Calculated properties

At the r²SCAN level, Li4Ba3P4 (Immm) shows a mean atoms-in-molecules (AIM) basin volume for Li of 4.0 Å^3, a mean atoms-in-molecules (AIM) basin volume for Ba of 27.0 Å^3 and a mean atoms-in-molecules (AIM) basin volume for P of 38.0 Å^3. According to r2SCAN+rVV10, AgS2IO8 (C2/m) has a mean atoms-in-molecules (AIM) basin volume for Ag of 18.0 Å^3, a mean atoms-in-molecules (AIM) basin volume for S of 3.6 Å^3, a mean atoms-in-molecules (AIM) basin volume for I of 24.6 Å^3 and a mean atoms-in-molecules (AIM) basin volume for O of 14.4 Å^3.